monoclinic ZrO2, vacant O site, O site with 3 Zr ligands, mean bond length 2.09 Å, net spin moment 1 μB when the charge is +1 and 0 μB when it is 0, metastable geometry at charge 0 / DFT-HSE06 / transition level above valence band (+1/0): 4.15 eV / transition level below conduction band (+1/0): 1.14 eV
α-TeO2, N atom occupying an O lattice site / r2SCAN with HSE06 band edges (remark: an unsure finite-size correction; the host's gap may be too narrow; this method missed its lab check) / transition level above valence band (+5/+2): 1.27 eV / transition level below conduction band (+5/+2): 2.89 eV
bixbyite Dy2O3, P atom occupying an O lattice site / DFT-HSE06 (remark: the host's gap may be too narrow; not checked against measurements; 4f levels left out) / transition level above valence band (+1/-1): 3.44 eV / transition level below conduction band (+1/-1): 2.03 eV
rhombohedral MoS2, In atom occupying a Mo lattice site / r2SCAN+rVV10 with HSE06 band edges (remark: a charge may not be stable; this method missed its lab check) / transition level above valence band (-2/-3): 1.42 eV / transition level below conduction band (-2/-3): 0.01 eV